{"compound": "Ca3GaAlSi2", "space_group": "Imm2", "method": "DFT (r2SCAN)", "shear modulus μ [GPa]": 40.5, "E-modulus [GPa]": 97.3, "Poisson's ratio (μ)": 0.20, "ρ [g/cm^3]": 2.70, "incompressibility K [GPa]": 53.0, "elastic anisotropy index Aᵁ": 0.26}
{"compound": "SrTi8S16", "space_group": "P-3m1", "method": "r²SCAN+rVV10", "DOS at the Fermi level [per eV per atom]": 0.43}
{"compound": "Ni4Zr", "space_group": "Imma", "method": "DFT (r2SCAN)", "Vzz(Zr) [×10²¹ V/m²]": -0.69, "Zr quadrupolar asymmetry parameter ηQ": 0.47, "magnitude of the Zr quadrupole coupling constant [MHz]": 2.95, "highest nuclear quadrupole resonance frequency of zirconium [MHz]": 0.850}
{"compound": "Ba3BiO6", "space_group": "P21/c", "method": "DFT (r2SCAN)", "mean Ba Bader volume [Å^3]": 24.4, "mean Bi Bader volume [Å^3]": 12.6, "mean O Bader volume [Å^3]": 16.3}
{"compound": "ZrRh4Zn2Ga", "space_group": "P4/mmm", "method": "DFT (r2SCAN)", "average Zr Bader charge [e]": 1.73, "average Rh Bader charge [e]": -0.75, "average Zn Bader charge [e]": 0.35, "average Ga Bader charge [e]": 0.58}
{"compound": "Be5Zr", "space_group": "P6/mmm", "method": "DFT (r2SCAN)", "average Zr Bader charge [e]": 1.38, "average Be Bader charge [e]": -0.28}
{"compound": "NiB4O7", "space_group": "P6522", "method": "r²SCAN+U", "net spin moment [Bohr magnetons per atom]": 0.00}
{"compound": "Ag6ZnGa2", "space_group": "C2/m", "method": "DFT (r2SCAN)", "Vzz(Zn) [×10²¹ V/m²]": 1.09, "Zn quadrupolar asymmetry parameter ηQ": 0.54, "magnitude of the Zn quadrupole coupling constant [MHz]": 3.21, "highest nuclear quadrupole resonance frequency of zinc [MHz]": 0.916, "Vzz(Ga) [×10²¹ V/m²]": -1.68, "Ga quadrupolar asymmetry parameter ηQ": 0.18}
{"compound": "Cs3F5", "space_group": "Fdd2", "method": "DFT (r2SCAN)", "separation of the two highest valence bands in the VBM spin channel [eV]": 0.00}
{"compound": "CoYGe2", "space_group": "Immm", "method": "DFT (r2SCAN)", "L* value": 73, "CIELAB a*": -1, "b* (CIELAB color)": 1, "C* value in CIELAB color space": 1}
{"compound": "MnZnGe2O6", "space_group": "C2/c", "method": "r²SCAN+U", "C44 [GPa]": 55.3, "C55 [GPa]": 27.0, "C66 [GPa]": 43.4, "C15 [GPa]": 14.0, "C25 [GPa]": 24.5, "C35 [GPa]": 29.3}
{"compound": "NbCaGe3", "space_group": "P63/mmc", "method": "DFT (r2SCAN)", "first-neighbor distance r(Ge–Ge) [Å]": 2.52, "shortest Nb–Ge distance [Å]": 2.64, "shortest Ca–Ge distance [Å]": 3.17}
{"compound": "PtSr4I4", "space_group": "C2/m", "method": "r²SCAN+rVV10", "N(EF) with SOC [per eV per atom]": 0.28}
{"compound": "MgThN2", "space_group": "Pnma", "method": "DFT (r2SCAN)", "shear modulus μ [GPa]": 82.1, "E-modulus [GPa]": 210, "Poisson's ratio (μ)": 0.28, "ρ [g/cm^3]": 8.50, "incompressibility K [GPa]": 156, "elastic anisotropy index Aᵁ": 0.49}
{"compound": "Ni2CoSc3", "space_group": "P4/mmm", "method": "DFT (r2SCAN)", "remark": "metallic, and in good metals electrons carry most of the heat", "ratio of bulk modulus to shear modulus": 1.94, "longitudinal speed of sound [km/s]": 5.81, "speed of sound (transverse waves) [km/s]": 3.22, "average speed of sound [km/s]": 3.58, "Debye temperature TD [K]": 427, "glass limit of κ_lat [W/m-K]": 1.1}
{"compound": "Pd3Au2Zn", "space_group": "Cmmm", "method": "DFT (r2SCAN)", "real part ε1 of the complex permittivity for 633 nm light": -9.3, "dielectric loss factor ε″ at 633 nm wavelength": 18}
{"compound": "ZnAu4La2Ge3", "space_group": "P-4m2", "method": "DFT (r2SCAN)", "bulk modulus [GPa]": 102}
{"compound": "Al2PdCl8", "space_group": "P21/c", "method": "r²SCAN+rVV10", "shortest Al–Cl distance [Å]": 2.09, "shortest Pd–Cl distance [Å]": 2.32}
{"compound": "Mn2Ca3Si4O14", "space_group": "C2/c", "method": "r²SCAN+U", "shear modulus μ [GPa]": 38.6, "E-modulus [GPa]": 102, "Poisson's ratio (μ)": 0.33, "ρ [g/cm^3]": 3.46, "incompressibility K [GPa]": 97.2, "elastic anisotropy index Aᵁ": 1.7}
{"compound": "CaAl2(CO3)2(OH)4·4H2O", "space_group": "P-1", "method": "hybrid DFT (HSE06)", "calculated energy gap [eV]": 7.26}
{"compound": "ZnRu6Hf5", "space_group": "Immm", "method": "DFT (r2SCAN)", "C_abs/V of a small sphere in water (400–700 nm) [μm²/μm³]": 9.6, "C_abs/V of a small sphere in water (700–1350 nm) [μm²/μm³]": 5.8}
{"compound": "Ba3SbBO3", "space_group": "P63/mmc", "method": "r²SCAN+rVV10", "Vzz(Sb) [×10²¹ V/m²]": -0.051, "Sb quadrupolar asymmetry parameter ηQ": 0.00, "magnitude of the Sb quadrupole coupling constant [MHz]": 0.669, "highest nuclear quadrupole resonance frequency of antimony [MHz]": 0.201, "Vzz(B) [×10²¹ V/m²]": 2.67, "B quadrupolar asymmetry parameter ηQ": 0.00}
{"compound": "Pt9IrFe2", "space_group": "P4/mmm", "method": "DFT (r2SCAN)", "DOS at the Fermi level [per eV per atom]": 0.91}
{"compound": "ABW-type caesium zinc phosphate", "space_group": "P21/c", "method": "DFT (r2SCAN)", "E(VB) − E(VB−1) [eV]": 0.00}